First-principles data

crystal; space group; theory; remark; mixing energy relative to Pb2SnBr6 and Pb2GeBr6 in the R-3m structure [meV per atom]
monoclinic Br12 Ge1 Pb4 Sn1; No. 12; r2SCAN+rVV10+SOC; doubtful: it includes the strain energy of another functional's geometry; -0.706